Calculations on Be3Cd5S8 (R3m) with PET-MAD-S 1.6 (machine-learned potential) yield a softest optical mode frequency at q = 0 (negative if unstable) of 21.31 cm^-1, a lattice thermal conductivity at room temperature, averaged over x, y and z of 2.423 W/(m K), a phonon thermal conductivity κ_ph in the plane normal to c at room temperature of 2.484 W/(m K), a lattice thermal conductivity parallel to c (300 K) of 2.300 W/(m K) and a Tr(κ_L)/3 at room temperature with zero isotopic mass variance of 2.458 W/(m K).

Calculations on La₂Rh (No. 166) (-2.4% isotropic strain within the (0001) plane) with r²SCAN yield a unit-cell edge length a of 4.145 Å, a cell parameter along the c axis of 19.34 Å, a ρ_calc of 6.591 g/cm3, a mean NN distance of 2.855 Å, a minimum first-shell distance around Rh of 2.855 Å and a longest center-to-vertex distance in the Rh coordination polyhedron of 2.855 Å.

With r²SCAN, we obtain for CdHgSeTe (R3m) (+1% biaxial strain in the (0001) plane) a perpendicular strain ε_⊥ along the (0001) normal of -0.847 %.

Calculations on Ni₄NbV₃ (No. 139) with HSE06 (remark: without LO-TO splitting) yield a highest phonon wavenumber at q = 0 (without LO–TO splitting) of 336 cm^-1.

Calculations on BaAl₂SiSe₆ (No. 1) with SOGGA11 (remark: doubtful: it includes the strain energy of another functional's geometry) yield an enthalpy of formation of -0.93 eV per atom.

With SevenNet-0 (machine-learned potential), we obtain for KAu₃S₂ (No. 164) an elastic modulus C44 of 3.85 GPa, a ν_H of 0.411, an isotropic aggregate V_P of 1.449 km s⁻¹, a polycrystalline transverse sound velocity of 0.564 km s⁻¹ and an elastic Debye temperature θ_D of 61.48 K.

Calculations on Ta2NbIr (P42/mmc) with PBEsol yield a volume per atom of 16.7 Å3/atom.

Calculations on Cu₂HgSiSTe₂Se (No. 8) with r²SCAN (remark: without LO-TO splitting) yield a highest phonon wavenumber at q = 0 (without LO–TO splitting) of 470 cm^-1.

With HSE06, we obtain for bismuth tetratitanate (Bi₂Ti₄O₁₁) (No. 12) (ε = +1% along [010], all other strain components zero) a softest optical mode frequency at q = 0 (negative if unstable) of -74.12 cm^-1.

Calculations on Ag₃Al₂GaO₆ (No. 12) with PBEsol yield a CBM effective mass of 0.44 m_0.

Calculations on Sc₂TeSe (No. 187) (+1.5% [0001] uniaxial strain) with r²SCAN yield a unit-cell edge length a of 3.931 Å, a cell parameter along the c axis of 6.919 Å, a ρ_calc of 5.317 g/cm3, a mean NN distance of 2.819 Å, a minimum first-shell distance around Se of 2.783 Å and a longest center-to-vertex distance in the Se coordination polyhedron of 2.783 Å.

Calculations on In₆As₅N (No. 157) (-1% isotropic strain within the (101̄0) plane) with r²SCAN yield a cell parameter along the c axis of 6.778 Å, a ρ_calc of 5.842 g/cm3, a mean NN distance of 2.432 Å, a minimum first-shell distance around As of 2.590 Å, a longest center-to-vertex distance in the As coordination polyhedron of 2.695 Å and a perpendicular strain ε_⊥ along the (101̄0) normal of 0.854 %.